Computed values

| Formula | Case | Functional | Remark | Result |
|---|---|---|---|---|
| clean Si(100)-p(2×2) with buckled dimers | PH3 adsorbed, A = 1.18 nm² per cell | transition-state theory on rev-vdW-DF2//r2SCAN+rVV10 | this method missed its lab check on desorption | Arrhenius activation energy of molecular desorption (250 °C) 1.00 eV; log10 of the rate constant of molecular desorption in s⁻¹ (150 °C) 3.7; log10 of the rate constant of molecular desorption in s⁻¹ (250 °C) 6.0; log10 of the rate constant of molecular desorption in s⁻¹ (350 °C) 7.5; log10 of the rate constant of molecular desorption in s⁻¹ (450 °C) 8.6 |
| a-Al2O3 with a surface OH coverage of 7.2 per nm² | H2O adsorbed on a full inhibitor layer of aniline (bound by aniline + OH* → C6H6N* + H2O; 4.5 per nm²), A = 1.11 nm² per cell | transition-state theory on r2SCAN+rVV10 | this method missed its lab check on layers' densities and losses; one patch of a glass that a learned potential made; the slab has a lower form | Arrhenius activation energy of molecular desorption (250 °C) 0.90 eV; log10 of the prefactor of molecular desorption in s⁻¹ (250 °C) 16.9; log10 of the rate constant of molecular desorption in s⁻¹ (150 °C) 6.1; log10 of the rate constant of molecular desorption in s⁻¹ (250 °C) 8.2; log10 of the rate constant of molecular desorption in s⁻¹ (350 °C) 9.6; log10 of the rate constant of molecular desorption in s⁻¹ (450 °C) 10.6 |
| amorphous Ta2O5 with 4.7 OH per nm² | butylphosphonic acid adsorbed, 1.27 nm² cell | transition-state theory on r2SCAN+rVV10 | not checked against measurements; one patch of a glass that a learned potential made; the slab has a lower form | Arrhenius activation energy of molecular desorption (250 °C) 2.22 eV; log10 of the prefactor of molecular desorption in s⁻¹ (250 °C) 21.0; log10 of the rate constant of molecular desorption in s⁻¹ (150 °C) -5.4; log10 of the rate constant of molecular desorption in s⁻¹ (250 °C) -0.3; log10 of the rate constant of molecular desorption in s⁻¹ (350 °C) 3.1; log10 of the rate constant of molecular desorption in s⁻¹ (450 °C) 5.6 |
| bare Mo(110) | MoCl5 adsorbed on a full inhibitor layer of aniline (bound by aniline → C6H6N* + ½ H2; 2.6 per nm²), less one molecule per cell,, 1.54 nm² cell | transition-state theory on r2SCAN+rVV10 | not checked against measurements; with estimated vibrations | Arrhenius activation energy of molecular desorption (400 °C) 6.32 eV; log10 of the prefactor of molecular desorption in s⁻¹ (400 °C) 18.1; log10 of the rate constant of molecular desorption in s⁻¹ (250 °C) -42.8; log10 of the rate constant of molecular desorption in s⁻¹ (400 °C) -29.2; log10 of the rate constant of molecular desorption in s⁻¹ (550 °C) -20.6 |
| bare W(110) | MoCl5 adsorbed on a full inhibitor layer of benzaldehyde (bound by benzaldehyde → C7H5O* + ½ H2; 2.0 per nm²), 1.48 nm² cell | transition-state theory on optB88-vdW//r2SCAN+rVV10 | not checked against measurements; with estimated vibrations | Arrhenius activation energy of molecular desorption (400 °C) 1.84 eV; log10 of the rate constant of molecular desorption in s⁻¹ (250 °C) 1.0; log10 of the rate constant of molecular desorption in s⁻¹ (400 °C) 4.9; log10 of the rate constant of molecular desorption in s⁻¹ (550 °C) 7.4 |
| hydroxylated m-ZrO2(-111) slab carrying 4.5 bridging OH per nm² | tricarbonyl(1,3-cyclohexadiene)ruthenium adsorbed, A = 1.33 nm² per cell | transition-state theory on ωB97M-V//r2SCAN+rVV10 | not checked against measurements | Arrhenius activation energy of molecular desorption (250 °C) 0.80 eV; log10 of the rate constant of molecular desorption in s⁻¹ (150 °C) 8.7; log10 of the rate constant of molecular desorption in s⁻¹ (250 °C) 10.6; log10 of the rate constant of molecular desorption in s⁻¹ (350 °C) 11.8; log10 of the rate constant of molecular desorption in s⁻¹ (450 °C) 12.7 |
| amorphous Si3N4 with 4.3 NH2 and 4.3 NH per 100 Å² of surface | bis(ethylcyclopentadienyl)ruthenium adsorbed on a full inhibitor layer of butanoic acid (bound by nPrCOOH + NH2* → C4H7O2* + NH3; 4.3 per nm²), A = 1.16 nm² per cell | transition-state theory on r2SCAN+rVV10 | not checked against measurements; one patch of a glass that a learned potential made; the slab has a lower form; with estimated vibrations | Arrhenius activation energy of molecular desorption (250 °C) 0.73 eV; log10 of the prefactor of molecular desorption in s⁻¹ (250 °C) 18.2; log10 of the rate constant of molecular desorption in s⁻¹ (150 °C) 9.5; log10 of the rate constant of molecular desorption in s⁻¹ (250 °C) 11.2; log10 of the rate constant of molecular desorption in s⁻¹ (350 °C) 12.3 |
| bare TiN(100) | RuO4 adsorbed on a full inhibitor layer of isopropanol (bound by iPrOH → C3H7O* + ½ H2; 5.0 per nm²), 1.78 nm² cell | transition-state theory on rev-vdW-DF2//r2SCAN+rVV10 | not checked against measurements; with estimated vibrations | Arrhenius activation energy of molecular desorption (250 °C) 3.76 eV; log10 of the rate constant of molecular desorption in s⁻¹ (150 °C) -27.0; log10 of the rate constant of molecular desorption in s⁻¹ (250 °C) -18.4; log10 of the rate constant of molecular desorption in s⁻¹ (350 °C) -12.6 |
| bare Cu(111) slab | bis(ethylcyclopentadienyl)ruthenium adsorbed on a full inhibitor layer of methanethiol (bound by MeSH → CH3S* + ½ H2; 6.1 per nm²), less one molecule per cell,, A = 1.48 nm² per cell | transition-state theory on rev-vdW-DF2//r2SCAN+rVV10 | not checked against measurements; the inhibitors move aside, over an unknown barrier; with estimated vibrations | Arrhenius activation energy of molecular desorption (250 °C) 0.61 eV; log10 of the rate constant of molecular desorption in s⁻¹ (150 °C) 10.9; log10 of the rate constant of molecular desorption in s⁻¹ (250 °C) 12.3 |
| a-HfO2 with a surface OH coverage of 6.7 per nm² | tetrakis(dimethylamido)hafnium adsorbed on a full inhibitor layer of butanethiol (bound by BuSH + OH* → C4H9S* + H2O; 3.3 per nm²), A = 1.19 nm² per cell | transition-state theory on ωB97M-V//r2SCAN+rVV10 | not checked against measurements; one patch of a glass that a learned potential made; with estimated vibrations | Arrhenius activation energy of molecular desorption (250 °C) 0.85 eV; log10 of the rate constant of molecular desorption in s⁻¹ (150 °C) 8.9; log10 of the rate constant of molecular desorption in s⁻¹ (250 °C) 10.9; log10 of the rate constant of molecular desorption in s⁻¹ (350 °C) 12.2 |
| bare Ru(0001) slab | MoO2Cl2 adsorbed on a full inhibitor layer of bis(dimethylamino)dimethylsilane (bound by SiMe2(NMe2)2 → SiC6H17N2* + ½ H2; 1.9 per nm²), less one molecule per cell,, A = 1.57 nm² per cell | transition-state theory on rev-vdW-DF2//r2SCAN+rVV10 | not checked against measurements; with estimated vibrations | Arrhenius activation energy of molecular desorption (400 °C) 2.95 eV; log10 of the rate constant of molecular desorption in s⁻¹ (250 °C) -11.0; log10 of the rate constant of molecular desorption in s⁻¹ (400 °C) -4.7; log10 of the rate constant of molecular desorption in s⁻¹ (550 °C) -0.7 |
| methylated a-SiO2 representing SiOCH, with surface densities of 2.8 nm⁻² for Si-CH3 and 1.4 nm⁻² for OH | butyl(dimethylamino)dimethylsilane adsorbed, A = 1.45 nm² per cell | transition-state theory on r2SCAN+rVV10 | not checked against measurements; one patch of a glass that a learned potential made; the slab may have a lower form | Arrhenius activation energy of molecular desorption (250 °C) 0.96 eV; log10 of the prefactor of molecular desorption in s⁻¹ (250 °C) 19.2; log10 of the rate constant of molecular desorption in s⁻¹ (150 °C) 7.8; log10 of the rate constant of molecular desorption in s⁻¹ (250 °C) 10.0; log10 of the rate constant of molecular desorption in s⁻¹ (350 °C) 11.4; log10 of the rate constant of molecular desorption in s⁻¹ (450 °C) 12.5 |